When GaAlSb2 in P-4m2 (temperature: 300) is calculated with r2SCAN+rVV10, the lattice thermal conductivity along the most conductive direction at 300 K (BTE, r2SCAN) is 43.50 W/mK, the directionally averaged lattice thermal conductivity κl at 300 K for a monoisotopic composition (Peierls–Boltzmann equation, r2SCAN) is 42.94 W/mK, the relative weight of four-phonon processes in the scattering of heat-conducting phonons at 300 K from r2SCAN with van der Waals interactions is 21 %, the phonon mean free path at 50% cumulative lattice thermal conductivity at 300 K (BTE, r2SCAN) is 1094.0 nm, the r2SCAN-BTE κl ∥ a at 300 K is 43.50 W/mK and the κ_lat,b (300 K, BTE, r2SCAN) is 43.50 W/mK.
When zinc cyanamide (ZnCN2) in R-3m (temperature: 300) is calculated with r2SCAN, the lattice thermal conductivity along the most conductive direction at 300 K (BTE, r2SCAN) is 7.45 W/mK, the directionally averaged lattice thermal conductivity κl at 300 K for a monoisotopic composition (Peierls–Boltzmann equation, r2SCAN) is 5.08 W/mK, the proportion of heat-carrying phonon scattering due to four-phonon interactions in an r2SCAN BTE calculation at 300 K is 18.1 %, the phonon mean free path at 50% cumulative lattice thermal conductivity at 300 K (BTE, r2SCAN) is 13.2 nm, the r2SCAN-BTE κl ∥ a at 300 K is 3.85 W/mK and the κ_lat,b (300 K, BTE, r2SCAN) is 3.85 W/mK.
We ran r2SCAN+rVV10 on Na2MgSi in F-43m and found that its lattice thermal conductivity along the most conductive direction at 300 K (BTE, r2SCAN) is 1.94 W/mK.
When cubic scandium nitride is calculated with r2SCAN, the lattice thermal conductivity along the most conductive direction at 300 K (BTE, r2SCAN) is 39.38 W/mK.